DFT results

According to PBEsol, NaCuAl2O4 (R-3m) (2 + 2 superlattice) has a formation energy from the elements of -2.2 eV per atom. According to rVV10, In$_{6}$S$_{2}$Se$_{2}$Te$_{5}$ (C2/m) has a formation energy from the elements of -0.4 eV per atom. At the PBEsol level, AgCr$_{2}$BiCl$_{8}$ (I422) (remark: not the ground state) shows a formation energy from the elements of -0.8 eV per atom. At the SevenNet-l3i5 (machine-learned potential) level, TiPt$_{4}$ (I4/m) shows a formation energy from the elements of -0.7 eV per atom. At the r2SCAN+D3(BJ) level, NaHTe (P2$_{1}$/m) shows a formation energy from the elements of -0.5 eV per atom. According to HSE06, Al$_{5}$N$_{2}$As$_{3}$ (Imm2) (remark: doubtful: it includes the strain energy of another functional's geometry) has a formation energy from the elements of -0.7 eV per atom. According to vdW-DF3-opt1, Ta$_{4}$Ga$_{2}$CN (P$\bar{3}$m1) (remark: doubtful: it includes the strain energy of another functional's geometry) has a formation energy from the elements of -0.6 eV per atom. According to optPBE-vdW, CmNi$_{2}$ (Fd$\bar{3}$m) (remark: not the ground state) has a formation energy from the elements of -0.5 eV per atom. At the RPA@r2SCAN level, δ-Pd$_{2}$Al$_{3}$ shows a formation energy from the elements of -0.8 eV per atom. According to LDA, CsNaGe2F6 (Pm) has a formation energy from the elements of -2.5 eV per atom. According to r²SCAN, Ba$_{4}$SrO$_{5}$ (I4/m) has a formation energy from the elements of -2.8 eV per atom. At the r²SCAN level, Sc$_{2}$Co$_{3}$Pt (R$\bar{3}$m) shows a formation energy from the elements of -0.6 eV per atom. According to PET-MAD-S 1.6 (machine-learned potential), Mg$_{4}$TeS$_{3}$ (Cm) has a formation energy from the elements of -1.5 eV per atom. According to PBEsol, Pb2Zn2S3Se (R-3m) has a formation energy from the elements of -0.5 eV per atom. At the PBEsol level, LaTi3 (P-6m2) shows a formation energy from the elements of 0.2 eV per atom. At the mBEEF level, Cu$_{2}$CdSiS$_{2}$Se$_{2}$ (Fmm2) shows a formation energy from the elements of -0.5 eV per atom. At the PBEsol level, MgHgSe$_{2}$ (C2/m) shows a formation energy from the elements of -0.6 eV per atom. According to r2SCAN+rVV10, Na2PbGeCl6 (R3) has a formation energy from the elements of -1.5 eV per atom. According to r2SCAN+rVV10, MoNi$_{6}$Zn (P4/mmm) has a formation energy from the elements of -0.1 eV per atom. At the PET-OMat-S (machine-learned potential) level, Nb$_{2}$AgC (P6$_{3}$/mmc) shows a formation energy from the elements of -0.2 eV per atom. At the SevenNet-0 (machine-learned potential) level, Ba$_{2}$MgH$_{6}$ (P$\bar{3}$m1) shows a formation energy from the elements of -0.5 eV per atom. According to PET-OMAD-S (machine-learned potential), Zr$_{6}$Ga$_{2}$Al (P$\bar{6}$2m) has a formation energy from the elements of -0.4 eV per atom. At the PBEsol level, SnGe$_{4}$C (I$\bar{4}$m2) shows a formation energy from the elements of 0.5 eV per atom. According to LDA, K$_{2}$CaCdBi$_{2}$ (P$\bar{4}$m2) has a formation energy from the elements of -0.6 eV per atom. According to HSE06+D3(BJ), SnReS$_{4}$ (R3m) has a formation energy from the elements of -0.3 eV per atom. According to PET-MAD-S 1.6 (machine-learned potential), V$_{2}$Sn (I4/mmm) has a formation energy from the elements of -0.1 eV per atom. According to HSE06+D3(BJ), SnPt$_{2}$Se$_{6}$ (P$\bar{3}$m1) has a formation energy from the elements of -0.5 eV per atom. According to vdW-DF3-opt1, Ag$_{3}$Cu (Pm$\bar{3}$m) has a formation energy from the elements of 0.1 eV per atom. At the r²SCAN level, In$_{2}$AsSb (Cm) shows a formation energy from the elements of -0.3 eV per atom. According to r²SCAN, PtTe$_{5}$ (Cmmm) (remark: doubtful: it includes the strain energy of another functional's geometry) has a formation energy from the elements of -0.1 eV per atom. According to rVV10, Ru6GeSi2 (P-62m) has a formation energy from the elements of -0.1 eV per atom. According to PBEsol, HgCd$_{2}$ZnTe$_{4}$ (I$\bar{4}$) has a formation energy from the elements of -0.3 eV per atom.